Computed values

| formula | case | theory | remark | ground-state q<sub>Bader</sub>(O) [e] | atoms-in-molecules (AIM) charge on O with the core vacancy present and its charge counted [e] | Bader electrons gained by the adsorbate upon core-hole creation (overestimates the charge transfer) | range of initial-state O 1s core-level shifts among like atoms (max − min) [eV] |
|---|---|---|---|---|---|---|---|
| clean W(110) | O atom (in ClMoO2; bonded to Mo, and to W of the surface; one of 2 alike) of reacted MoO2Cl2 (split into ClMoO2 (on W) and Cl (on W)), adsorbed at a surface density of 0.88 × 10¹⁴ per cm² | r²SCAN on r²SCAN+rVV10 geometries | other products may be lower | -1.02 | -0.71 | 0.81 | 0.12 |